When a Ge vacancy near the interface of SiO2 on relaxed Si0.25Ge0.75(001) (6.1 Å into the Si0.25Ge0.75 from interface 2, at a site bonded to 3 Ge + 1 Si) is calculated with HSE06 (remark: one site in one model; one charge is only metastable; not converged with the cell's size; this method missed its lab check), the ε_vert(+1→0) − E_VBM(Si0.25Ge0.75) is 0.01 eV, the reorganization energy in the final charge state, q = +1 → 0 is 0.15 eV, the ε_vert(0→+1) − E_VBM(Si0.25Ge0.75) is -0.41 eV, the reorganization energy in the final charge state, q = 0 → +1 is 0.27 eV and the configuration coordinate displacement ΔQ for the +1/0 transition is 8.5 amu^½ Å.